First-principles data

According to DFT-PBEsol, Si-substituted wurtzite AlN (cation-site fraction 6.25%) with compensating cation vacancies (cation-site fraction 2.08%) ((0001) film, ε$_{xx}$ = ε$_{yy}$ = +2%, single SQS cell (Al$_{44}$Si$_{3}$N$_{48}$)) (remark: the same calculation in r2SCAN+rVV10 missed its lab check) has an optical dielectric constant normal to the c-axis of 4.62 and an electronic dielectric constant along [0001] of 4.81.
At the DFT-r2SCAN level, wurtzite GaN:O with 12.5% anion-site substitution and 4.17% of cation sites vacant for charge compensation (no external stress, supercell composition Ga$_{46}$N$_{42}$O$_{6}$) (remark: the same calculation in r2SCAN+rVV10 missed its lab check) shows an optical dielectric constant normal to the c-axis of 5.09 and an electronic dielectric constant along [0001] of 5.25.
At the DFT (LDA) level, wurtzite AlN with 16.7% Mg and 16.7% Hf on the cation sublattice ((0001) film, ε$_{xx}$ = ε$_{yy}$ = -3%, single SQS cell (Al$_{32}$Mg$_{8}$Hf$_{8}$N$_{48}$)) (remark: the same calculation in r2SCAN+rVV10 missed its lab check) shows an optical dielectric constant normal to the c-axis of 5.16 and an electronic dielectric constant along [0001] of 5.42.
According to DFT (LDA), wurtzite AlN with 25% Gd on the cation sublattice (σ = 0, single SQS configuration, Al$_{36}$Gd$_{12}$N$_{48}$) (remark: the same calculation in r2SCAN+rVV10 missed its lab check) has an optical dielectric constant normal to the c-axis of 5.58 and an electronic dielectric constant along [0001] of 5.65.
According to DFT (LDA), wurtzite Ga$_{0.75}$Sc$_{0.25}$N with 2.08% B on the cation sublattice (σ = 0, single SQS configuration, Ga$_{35}$Sc$_{12}$BN$_{48}$) (remark: the same calculation in r2SCAN+rVV10 missed its lab check) has an optical dielectric constant normal to the c-axis of 6.07 and an electronic dielectric constant along [0001] of 6.26.
According to DFT-r2SCAN, wurtzite AlN with Zn on 8.33% of the cation sites and Si on 8.33% of the cation sites ((0001) film at -3% biaxial strain, one quasi-random Al40Zn4Si4N48 cell) (remark: the same calculation in r2SCAN+rVV10 missed its lab check) has an optical dielectric constant normal to the c-axis of 4.25 and an electronic dielectric constant along [0001] of 4.55.
At the DFT-PBEsol level, wurtzite Al0.67Sc0.33N with Ca on 2.08% of the cation sites and Ti on 2.08% of the cation sites (stress-free, one quasi-random Al30Sc16TiCaN48 cell) (remark: the same calculation in r2SCAN+rVV10 missed its lab check) shows an optical dielectric constant normal to the c-axis of 5.53 and an electronic dielectric constant along [0001] of 5.86.
According to DFT-PBEsol, wurtzite GaN with In on 16.7% of the cation sites ((0001) film at 0% biaxial strain, one quasi-random Ga40In8N48 cell) (remark: the same calculation in r2SCAN+rVV10 missed its lab check) has an optical dielectric constant normal to the c-axis of 6.29 and an electronic dielectric constant along [0001] of 6.50.
According to DFT-HSE06, hexagonal wurtzite Al$_{0.75}$Sc$_{0.25}$N with a cation-site Si fraction of 8.33% and an anion-site C fraction of 8.33% (σ = 0, single SQS configuration, Al$_{32}$Sc$_{12}$Si$_{4}$C$_{4}$N$_{44}$) (remark: the same calculation in r2SCAN+rVV10 missed its lab check) has an optical dielectric constant normal to the c-axis of 4.82 and an electronic dielectric constant along [0001] of 5.04.
At the DFT-r2SCAN level, wurtzite GaN with B on 8.33% of the cation sites ((0001) film at 0% biaxial strain, one quasi-random Ga44B4N48 cell) (remark: the same calculation in r2SCAN+rVV10 missed its lab check) shows an optical dielectric constant normal to the c-axis of 5.37 and an electronic dielectric constant along [0001] of 5.54.
At the DFT (LDA) level, wurtzite GaN with 33.3% Y on the cation sublattice ((0001) film, ε$_{xx}$ = ε$_{yy}$ = +1%, single SQS cell (Ga$_{32}$Y$_{16}$N$_{48}$)) (remark: the same calculation in r2SCAN+rVV10 missed its lab check) shows an optical dielectric constant normal to the c-axis of 6.53 and an electronic dielectric constant along [0001] of 6.54.
According to r2SCAN+rVV10, Hf-substituted wurtzite AlN (cation-site fraction 12.5%) with compensating cation vacancies (cation-site fraction 4.17%) (σ = 0, single SQS configuration, Al$_{40}$Hf$_{6}$N$_{48}$) (remark: this method missed its lab check) has an optical dielectric constant normal to the c-axis of 4.59 and an electronic dielectric constant along [0001] of 4.80.
At the r2SCAN+rVV10 level, wurtzite GaN with Be on 25% of the cation sites and Si on 25% of the cation sites (stress-free, one quasi-random Ga24Be12Si12N48 cell) (remark: this method missed its lab check) shows an optical dielectric constant normal to the c-axis of 4.89 and an electronic dielectric constant along [0001] of 5.04.
At the DFT (LDA) level, wurtzite AlN with 16.7% Ca and 16.7% Hf on the cation sublattice ((0001) film, ε$_{xx}$ = ε$_{yy}$ = 0%, single SQS cell (Al$_{32}$Ca$_{8}$Hf$_{8}$N$_{48}$)) (remark: the same calculation in r2SCAN+rVV10 missed its lab check) shows an optical dielectric constant normal to the c-axis of 5.37 and an electronic dielectric constant along [0001] of 5.58.
According to DFT-HSE06, wurtzite GaN with 33.3% Gd on the cation sublattice (σ = 0, single SQS configuration, Ga$_{32}$Gd$_{16}$N$_{48}$) (remark: the same calculation in r2SCAN+rVV10 missed its lab check) has an optical dielectric constant normal to the c-axis of 5.78 and an electronic dielectric constant along [0001] of 5.82.
According to r2SCAN+rVV10, Hf-substituted wurtzite GaN (cation-site fraction 6.25%) with compensating cation vacancies (cation-site fraction 2.08%) (σ = 0, single SQS configuration, Ga$_{44}$Hf$_{3}$N$_{48}$) (remark: this method missed its lab check) has an optical dielectric constant normal to the c-axis of 5.50 and an electronic dielectric constant along [0001] of 5.67.
At the r2SCAN+rVV10 level, wurtzite GaN with Be on 4.17% of the cation sites and O on 4.17% of the anion sites (stress-free, one quasi-random Ga46Be2N46O2 cell) (remark: this method missed its lab check) shows an optical dielectric constant normal to the c-axis of 5.28 and an electronic dielectric constant along [0001] of 5.42.
According to r2SCAN+rVV10, wurtzite AlN with La on 33.3% of the cation sites ((0001) film at -1% biaxial strain, one quasi-random Al32La16N48 cell) (remark: this method missed its lab check) has an optical dielectric constant normal to the c-axis of 6.04 and an electronic dielectric constant along [0001] of 6.04.
According to DFT-PBEsol, wurtzite Al$_{0.67}$Sc$_{0.33}$N with 16.7% Lu on the cation sublattice (σ = 0, single SQS configuration, Al$_{24}$Sc$_{16}$Lu$_{8}$N$_{48}$) (remark: the same calculation in r2SCAN+rVV10 missed its lab check) has an optical dielectric constant normal to the c-axis of 5.85 and an electronic dielectric constant along [0001] of 6.23.
According to DFT (LDA), wurtzite AlN with Mg on 8.33% of the cation sites and Ti on 8.33% of the cation sites ((0001) film at -1% biaxial strain, one quasi-random Al40Mg4Ti4N48 cell) (remark: the same calculation in r2SCAN+rVV10 missed its lab check) has an optical dielectric constant normal to the c-axis of 4.89 and an electronic dielectric constant along [0001] of 5.28.
According to DFT (LDA), wurtzite Al$_{0.75}$Sc$_{0.25}$N with 16.7% La on the cation sublattice (σ = 0, single SQS configuration, Al$_{28}$Sc$_{12}$La$_{8}$N$_{48}$) (remark: the same calculation in r2SCAN+rVV10 missed its lab check) has an optical dielectric constant normal to the c-axis of 6.24 and an electronic dielectric constant along [0001] of 6.36.
According to DFT-PBEsol, wurtzite AlN with 8.33% Zn and 8.33% Hf on the cation sublattice ((0001) film, ε$_{xx}$ = ε$_{yy}$ = -1%, single SQS cell (Al$_{40}$Zn$_{4}$Hf$_{4}$N$_{48}$)) (remark: the same calculation in r2SCAN+rVV10 missed its lab check) has an optical dielectric constant normal to the c-axis of 5.01 and an electronic dielectric constant along [0001] of 5.36.
According to DFT-PBEsol, wurtzite Al$_{0.67}$Sc$_{0.33}$N with 4.17% Ca and 4.17% Ti on the cation sublattice (σ = 0, single SQS configuration, Al$_{28}$Sc$_{16}$Ti$_{2}$Ca$_{2}$N$_{48}$) (remark: the same calculation in r2SCAN+rVV10 missed its lab check) has an optical dielectric constant normal to the c-axis of 5.65 and an electronic dielectric constant along [0001] of 6.00.
According to DFT-PBEsol, wurtzite AlN with Mg on 8.33% of the cation sites and Hf on 8.33% of the cation sites ((0001) film at +1% biaxial strain, one quasi-random Al40Mg4Hf4N48 cell) (remark: the same calculation in r2SCAN+rVV10 missed its lab check) has an optical dielectric constant normal to the c-axis of 4.91 and an electronic dielectric constant along [0001] of 5.21.